Computed values

Q: What does r²SCAN give for phosphorus at the carbon position (PC) in Hf2InC MAX phase (substituted fraction x = 1/8)?
A: The density of electronic states g(E) within roughly 0.4 eV on either side of the Fermi level is 0.283 states/eV per atom.